Simulation summary

| crystal | symmetry | system | functional | result |
|---|---|---|---|---|
| Sc2AlN3 | Immm | - | DFT (LDA) | formation energy -2.1 eV atom⁻¹ |
| FeMnSSe | R3m, #160 | under biaxial strain of -2.4% in the (10-10) plane | DFT-PBEsol | magnetic moment 1.2 μB per atom |